compound; symmetry; theory; remark; bulk modulus K [GPa]
ZrWSe3Te; P3m1; rVV10; -; 38
Sn7Ge3PbSi; P3m1, No. 156; DFT-PBEsol; -; 47
HfNb2Mo3N6; P312, No. 149; DFT-PBEsol; -; 341
Sn4SSe2Te; Cmmm; DFT-PBEsol; -; 54
VNbCSn; P-6m2, No. 187; DFT-PBEsol; -; 173
Ba10CaLa; I4/mmm, No. 139; PET-MAD-S 1.6 (machine-learned potential); -; 10
TaVN2; P321, No. 150; PET-OMAD-S (machine-learned potential); -; 296
Sc3MnIn2; P4/mmm; DFT (r2SCAN); doubtful; 70
Hf2CN4; P-3m1; PET-OMAD-S (machine-learned potential); -; 173
BaPdP; P-6m2; PET-OMat-S (machine-learned potential); -; 63
Zr2VWCo2Si4; C222, No. 21; SevenNet-0 (machine-learned potential); -; 180
CdIn2GeO6; R3, No. 146; DFT-PBEsol; -; 162
ScHfIrCu; F-43m, No. 216; MACE-MPA-0 (machine-learned potential); -; 148
Ba2SrCa; Cmm2; DFT-PBEsol; -; 11
NiAu7; Fm-3m, No. 225; EAM (force field); -; 169
MgCd2ZnS4; P-42m, No. 111; DFT-PBEsol; -; 64
YSc2InN; P4/mmm; HSE12; -; 108
Mg6GaSn; P4/mmm, No. 123; SevenNet-l3i5 (machine-learned potential); -; 42
Mg4PdAg2; R-3m, No. 166; SevenNet-0 (machine-learned potential); -; 53
CdIn2GeSb3As; Cm, No. 8; DFT-PBEsol; -; 48
Cd2ZnSe2Te; I-4m2, No. 119; PET-OMat-S (machine-learned potential); -; 44
MgSbTe2Br; C2/m, No. 12; PET-OMat-S (machine-learned potential); -; 17
Ag3Ge; Pm-3m; DFT (LDA); -; 123
NaCu3TiS4; P-43m, No. 215; DFT-PBEsol; -; 59
CuNiSn; P4/nmm, No. 129; MACE-MPA-0 (machine-learned potential); -; 99
K4AuICl2; P2/m, No. 10; DFT-PBEsol; -; 15
Mg2AgInSe4; I-42m; DFT-PBEsol; -; 50
ScPb2NbO6; Amm2, No. 38; DFT (r2SCAN); -; 107
Hg2Zn4SeTe5; P3m1, No. 156; DFT-PBEsol; -; 48
kesterite Ag2ZnSnTe4; -; SOGGA; -; 49
AuPdIn2; Pm, No. 6; SevenNet-0 (machine-learned potential); doubtful; 72
SrTiIrIn; F-43m, No. 216; N12; doubtful: the cell is unstable against strain in DFT; 104